[r2SCAN+rVV10] clean copper (111) surface, reaction Hf(NO3)4 → HfN4O12* (with its ring open) at a full inhibitor layer of aniline (bound by aniline → C6H6N* + ½ H2; 5.4 per nm²), A = 1.48 nm² per cell (remark: a surface atom is drawn up, over an unknown barrier; an unconfirmed saddle; its electronic state is in doubt): transition-state N–O distance (reacting atoms) = 1.52 Å, transition-state N–Cu distance (reacting atoms) = 3.04 Å, transition-state O–Cu distance (reacting atoms) = 2.01 Å
[r2SCAN+rVV10] bare TiN(100) slab, reaction Mo(MeCp)(CO)2(NO) → O* + C8H7MoNO2* (Mo(MeCp)(CO)2(NO) = dicarbonyl(methylcyclopentadienyl)(nitrosyl)molybdenum) at a full inhibitor layer of acetylacetone (enol) (bound by Hacac → C5H7O2* + ½ H2; 3.4 per nm²), A = 1.78 nm² per cell: transition-state N–O distance (reacting atoms) = 1.64 Å, transition-state N–Ti distance (reacting atoms) = 3.31 Å, transition-state O–Ti distance (reacting atoms) = 1.77 Å